Computed values

Formula & Case & Theory & Remark & Infrared intensity I$_⊥$ (per cell, field perpendicular to the surface plane) [km/mol] \\
\hline
Q³ α-cristobalite SiO$_2$(101) surface (4.9 SiOH nm⁻²) & band of the O-H stretch of OH bonded to Si (3 modes per cell) at the reacting site before the step O-H* + SiPh(OMe)3 → O-SiPh(OMe)2* + MeOH, 1.6 nm² cell & r2SCAN+rVV10 & not checked against measurements & 12 \\